DFT results

BEEF-vdW run on monoclinic Sn₃HfS₇Se (space group Cm, #8), neutral vacant Sn site (next to 4 S and 2 Se), 24 atoms per supercell, pure elements as reference (remark: doubtful: it includes the strain energy of another functional's geometry) finished: defect formation enthalpy ΔHf = 2.84 eV
PBEsol run on orthorhombic platinum digermanide (PtGe₂) (space group Pnnm, #58), Mn-for-Pt substitution, 1 in every 8 substituted finished: electronic density of states near the Fermi level (within about 0.4 eV) = 0.402 states/eV per atom, spin polarization P close to the Fermi level = -3.05 %, total magnetization of the cell = 2.309 Bohr magnetons, maximum site-projected spin moment = 2.237 Bohr magnetons
PBEsol run on rhombohedral Nb₃HfO₈ (space group R3̄m, #166) (remark: doubtful: the average over energy may be far from the value at the Fermi level itself, and can even change the other way) finished: electronic density of states near the Fermi level (within about 0.4 eV) = 0.638 states/eV per atom
r2SCAN run on orthorhombic iron distannide (FeSn₂) (space group Fmmm, #69), Mn-for-Sn substitution (site 2 of 2), 1 in every 24 substituted finished: electronic density of states near the Fermi level (within about 0.4 eV) = 0.403 states/eV per atom, spin polarization P close to the Fermi level = 2.22 %, total magnetization of the cell = 4.307 Bohr magnetons, maximum site-projected spin moment = 4.059 Bohr magnetons
r2SCAN run on monoclinic W₅V₂(001) surface (space group C2/m, #12), film thickness 13.7 Å finished: mean distance to the closest neighbouring atom = 2.620 Å, slab thickness d between the centres of the outermost atoms = 12.49 Å, shortest interatomic contact = 2.505 Å
r2SCAN run on Ti3Ir (space group Fm-3m), (110) surface, 11.0 Å film finished: electronic density of states near the Fermi level (within about 0.2 eV) = 1.562 states/eV per atom
HSE06 run on Cu2In3 (space group P-3m1), Sn substituting for In (11-fold site), 1 in 18 finished: electronic density of states near the Fermi level (within about 0.4 eV) = 0.286 states/eV per atom
BEEF-vdW run on monoclinic MoTa₂Zr₂C₅ (space group C2/m, #12) finished: electronic density of states near the Fermi level (within about 0.4 eV) = 0.301 states/eV per atom